Calculated properties

## triclinic AgPd2AuF8 (P-1)
r2SCAN+rVV10 results
volume: 13.8 Å³ per atom

## monoclinic Sr3Mg2Sn4 (C2/m), Mössbauer hyperfine parameters of 119Sn
r²SCAN results
mean isomer shift against CaSnO3 or SnO2: 1.99 mm/s

## orthorhombic Li2AgRuF8 (Cmmm)
r²SCAN results
formation energy: -2.25 eV per atom

## tetragonal Hf2MnNi9 (P4/mmm)
r²SCAN results
plasma frequency: 3.22 eV
rms Fermi velocity: 3.53 ×10⁵ m/s
resistivity times mean free path: 20.3 ×10⁻¹⁶ Ω m²
lowest plasma frequency: 2.41 eV
highest plasma frequency: 3.56 eV
resistivity times mean free path along best axis: 16.6 ×10⁻¹⁶ Ω m²